amorphous HfO2 surface with an OH density of 6.7 nm⁻², full inhibitor layer of diethyl disulfide (bound by Et2S2 → Et2S2*), A = 1.19 nm², θ = 0.8 molecules nm⁻² | r2SCAN+rVV10 (remark: one more molecule would fit; one patch of a glass that a learned potential made; this layer may not form) | mean S-Hf bond length to the surface 2.99 Å | mean Bader (QTAIM) charge of a molecule's largest adsorbed fragment 0.05 e | change in cell dipole moment relative to the uninhibited surface, positive with the positive end outward 0.25 e Å